Calculated properties

We ran MACE-MPA-0 (machine-learned potential) on ScZrBi (P4/nmm) and found that its Voigt–Reuss–Hill shear modulus is 23.63 GPa, its Young's modulus E in the Hill approximation is 63.82 GPa, its c11 is 90.24 GPa, its c12 is 76.70 GPa, its c13 is 44.87 GPa and its c33 is 125.9 GPa.

When ordered Ca₀.₅Ba₀.₅TiO₃ (Amm2) is calculated with PBEsol, the Voigt–Reuss–Hill shear modulus is 58.81 GPa, the Young's modulus E in the Hill approximation is 148.1 GPa, the transverse sound velocity vt of the polycrystalline aggregate is 3.443 km/s and the Debye temperature from elastic constants is 492.8 K.

We ran PBEsol on AgBi₃S₆ (P-1) and found that its Voigt–Reuss–Hill shear modulus is 15.85 GPa, its Young's modulus E in the Hill approximation is 43.00 GPa, its Poisson's ratio (Voigt–Reuss–Hill average) is 0.357, its polycrystalline longitudinal sound velocity is 3.324 km/s, its transverse sound velocity vt of the polycrystalline aggregate is 1.569 km/s and its Debye temperature from elastic constants is 182.4 K.

We ran PET-OMAD-S (machine-learned potential) on ordered Mg₀.₂₅Hg₀.₇₅S (P-43m) and found that its Voigt–Reuss–Hill shear modulus is 15.63 GPa, its Young's modulus E in the Hill approximation is 43.01 GPa, its c11 is 68.80 GPa, its c12 is 52.29 GPa, its c44 is 23.92 GPa and its Poisson's ratio (Voigt–Reuss–Hill average) is 0.376.

We ran MACE-MPA-0 (machine-learned potential) on InGa₃P₃Bi (R3m) (remark: doubtful: the cell is unstable against strain in DFT) and found that its Voigt–Reuss–Hill shear modulus is 14.16 GPa, its Young's modulus E in the Hill approximation is 39.05 GPa, its c11 is 90.15 GPa, its c12 is 40.22 GPa, its c13 is 40.41 GPa and its c33 is 67.20 GPa.

We ran PBEsol on ordered Ga₀.₅Al₀.₅P₀.₇₅Sb₀.₂₅ (P3m1) and found that its Voigt–Reuss–Hill shear modulus is 38.04 GPa, its Young's modulus E in the Hill approximation is 97.45 GPa, its c11 is 127.1 GPa, its c12 is 53.58 GPa, its c13 is 37.81 GPa and its c33 is 155.3 GPa.

We ran PBEsol on Rb2CsKAg4Se4 (C2/m) and found that its Voigt–Reuss–Hill shear modulus is 16.60 GPa, its Young's modulus E in the Hill approximation is 42.41 GPa, its Poisson's ratio (Voigt–Reuss–Hill average) is 0.277, its polycrystalline longitudinal sound velocity is 3.217 km/s, its transverse sound velocity vt of the polycrystalline aggregate is 1.785 km/s and its Debye temperature from elastic constants is 192.8 K.

When CsLaTe₂ (R3m) is calculated with PBEsol, the Voigt–Reuss–Hill shear modulus is 13.29 GPa, the Young's modulus E in the Hill approximation is 34.10 GPa, the c11 is 42.07 GPa, the c12 is 17.74 GPa, the c13 is 17.30 GPa and the c33 is 47.52 GPa.